Computed values

r2SCAN predicts that the asymmetric 66° grain boundary (3 -2 5)/(-4 -1 5) in MnP-type NiSi (remark: a lower structure may exist; may depend on the cell's size) has a radius of the largest interstitial hole, to the nearest nucleus of 2.19 Å. r2SCAN predicts that the Σ17 (223) symmetric grain boundary with tilt axis [1-10] in fcc-Ag (remark: a lower structure may exist) has a radius of the largest interstitial hole, to the nearest nucleus of 2.24 Å. r2SCAN gives the Σ11 (332)[1-10] symmetric tilt grain boundary in rock-salt MgO a radius of the largest interstitial hole, to the nearest nucleus of 2.01 Å. r2SCAN predicts that the Σ77 (645)[11-2] symmetric tilt grain boundary in fcc Cu has a radius of the largest interstitial hole, to the nearest nucleus of 2.08 Å. r2SCAN gives the a fault with a vector of about [0.65 -0.65 0.5], which began as the antiphase boundary on (1 1 0) with displacement vector 1/2[1 -1 1] in CsCl-type OsAl (remark: it slid to another displacement vector as it relaxed) a radius of the largest interstitial hole, to the nearest nucleus of 1.82 Å. r2SCAN gives the Σ19 (116)[1-10] symmetric tilt grain boundary in fcc Al (remark: a lower structure may exist) a radius of the largest interstitial hole, to the nearest nucleus of 2.22 Å. r2SCAN gives the Σ43 (335)[1-10] symmetric tilt grain boundary in rock-salt HfN a radius of the largest interstitial hole, to the nearest nucleus of 2.23 Å. r2SCAN predicts that the asymmetric 33.6° grain boundary (-2 -13 5)/(-3 -3 2) (Σ33) in bcc Ta (remark: a lower structure may exist) has a radius of the largest interstitial hole, to the nearest nucleus of 2.16 Å. r2SCAN gives the Li-rich antiphase boundary on (1 0 0) with displacement vector 1/2[1 -1 0] in L12 Al3Li a radius of the largest interstitial hole, to the nearest nucleus of 2.00 Å. r2SCAN predicts that the Σ99 (771)[1-10] symmetric tilt grain boundary in diamond-cubic Si (remark: a lower structure may exist; may depend on the cell's size) has a radius of the largest interstitial hole, to the nearest nucleus of 2.72 Å. r2SCAN gives the asymmetric 48.9° grain boundary (1 -4 0)/(-10 -2 7) (Σ51) in fluorite CoSi2 a radius of the largest interstitial hole, to the nearest nucleus of 2.45 Å. r2SCAN predicts that the Σ = 3 asymmetrical [1-10] tilt boundary (55-1)/(117) in b.c.c. tungsten has a radius of the largest interstitial hole, to the nearest nucleus of 2.17 Å. r2SCAN predicts that the Σ11 (113)[1-10] symmetric tilt grain boundary in CsCl-type NiAl has a radius of the largest interstitial hole, to the nearest nucleus of 2.04 Å. r2SCAN predicts that the Σ5 (001) twist grain boundary in rock-salt TaC has a radius of the largest interstitial hole, to the nearest nucleus of 2.13 Å. r2SCAN gives the Σ13 [001](510) symmetric tilt boundary in CsCl-type RhAl a radius of the largest interstitial hole, to the nearest nucleus of 2.28 Å. r2SCAN predicts that the Σ31 (651)[-111] symmetric tilt grain boundary in CsCl-type IrAl has a radius of the largest interstitial hole, to the nearest nucleus of 2.15 Å.